At the LAK on r2SCAN geometries level, an O atom (neighbours Zn at 2.03 Å (which has 4 O), In at 2.12 Å (5 O), In at 2.20 Å (6 O), In at 2.38 Å (5 O); 3.1 Å from the defect) at an O vacancy holding one H (charge +1; as H on metal; the missing O was bonded to 3 In; nearest metals In at 1.9 Å, In at 2.0 Å, In at 2.1 Å, In at 3.6 Å and In at 3.7 Å) in amorphous InZnO_x (In/Zn = 5/1) (remark: such values missed their lab check; a learned potential made the glass) shows a quadrupole coupling C_Q of ¹⁷O of 1.09 MHz and a field-gradient asymmetry η of 0.45.